First-principles data

* non-crystalline GeSe2, reaction Se-Se + H2 → Se-H + H-Se of one molecule with one Se-Se bond, representative 2.34 Å Se–Se bond, attacked Se with 1 Se + 1 Ge neighbours, leaving Se with 1 Se + 1 Ge at 102° to the bond: PBE0-D3(BJ) on r²SCAN+rVV10 geometries (remark: a learned potential made the glass) calculated band gap at Γ of the host cell before the molecule is added 2.03 eV, calculated reactant-state energy gap of the cell at the Gamma point (molecule alongside) 2.03 eV, calculated Γ-point band gap of the cell at the transition state 1.70 eV, calculated Γ-point band gap of the product supercell 1.96 eV
* dissociation of adsorbed N2H4 into adsorbed NH2NH and H on C6H6-precovered Mo(321) (1.2 C6H6 per nm²), cell cross-section 1.67 nm^2: RPBE//rev-vdW-DF2 (remark: any barrier to entering the layer is left out) transition-state energy relative to the gas-phase reactant -0.36 eV
* orthorhombic Hf0.5Zr0.5O2(100)/amorphous SiO2 stack, Hf atom (bonded to 6 O at 2.00 to 2.70 Å and 1 H at 2.00 Å; bonded to the added H; 0.8 Å into the orthorhombic Hf0.5Zr0.5O2 from the interface) at an O vacancy with added H (charge 0; spin moment 1 μB; 0.7 Å into the orthorhombic Hf0.5Zr0.5O2 from the interface) in a stack: HSE06 (remark: one small model of the interface; the alloy is an ordered stand-in) ground-state intrinsic atomic orbital charge q_IAO of Hf 1.57 e
* amorphous In-Ga oxide (In:Ga = 1:1), Ga atom (bonded to 4 O; 3.95 Å from the defect) at an O vacancy (charge +2; the missing O was bonded to 1 In and 2 Ga; nearest metals Ga at 1.8 Å, In at 1.9 Å, Ga at 2.9 Å, Ga at 3.2 Å and In at 3.7 Å): HSE06 on r²SCAN geometries (remark: such values missed their lab check; a learned potential made the glass) ⁷¹Ga quadrupole coupling constant (C_Q) -12.1 MHz
* bare TiN(100), O atom (bonded to S, and to Ti of the surface) of intact adsorbed SOCl2, coverage 0.86 per nm²: PBEsol ΔSCF on r²SCAN+rVV10 geometries (remark: not checked against measurements; partly dissociated, with a bond stretched by over 18%; at best metastable, as a reacted form is lower) O 1s binding energy shift relative to O bonded to S in gas-phase SOCl2 (work function of the adsorbate-free surface added) -5.02 eV
* ordered Hf0.5Zr0.5O2 (space group Pc), H interstitial neighboring a vacant O site, O position, neighbour shell 2 Hf + 1 Zr averaging 2.11 Å, spin moment 1 μB at q = +2, 0 μB at q = +1, metastable at q = +1: HISS (remark: one charge is never the lowest (negative U); the pair isn't bound at some charges; such values missed their lab check) vertical emission energy for radiative electron capture at charge state +2 0.80 eV, vertical photoionization energy for electron emission from charge state +1 2.78 eV
* perovskite SrTiO3:Ca,Hf (1 Ca_Sr + 1 Hf_Ti per 8 f.u.), one SQS supercell relaxed to zero stress, P1 symmetry, apc ≤ bpc ≤ cpc, monodomain, fixed-strain response at T = 0 K: LDA (remark: the same calculation in r2SCAN+rVV10 missed its lab check; the perovskite cell's tilts and polarity may come from its cation order; seems to include a switch that may be irreversible; the cell is polar, so this may be a frozen ferroelectric's response; omits the quantum motion that keeps real SrTiO3 non-polar) differential permittivity along c averaged over fields from −1 to +1 MV/cm 181, field-induced polarization at 1 MV/cm along c (stiffer field polarity) 11.79 μC/cm2, stored energy density at 1 MV/cm along c (stiffer field polarity) 4.46 J/cm³, field-induced polarisation along c at 1 MV/cm, softer sense 20.14 μC/cm2, electrostatic energy density stored under a field of 1 MV/cm applied in the softer sense of the c axis 6.18 J/cm³
* the reactant complex of the gas-phase protolysis Hf(NH2)3F + NH3 → Hf(NH2)4 + HF, singlet: PW6B95-D3(BJ)//ωB97X-D3(BJ) (remark: not checked against measurements) H − H(separated reactants) at 298 K -58.9 kJ mol⁻¹